(2×2)-O_fcc/Ir(111) at θ_O = 0.25, O atom (bonded to N) of intact adsorbed Co(CO)3(NO), adsorbed at an areal density of 0.98/nm²
functional: r2SCAN+rVV10
remark: partly dissociated, with a bond stretched by over 18%; at best metastable, as a reacted form is lower
bond length O-N: 1.18 Å
height above the adsorbate-free surface's top heavy atom: 1.7 Å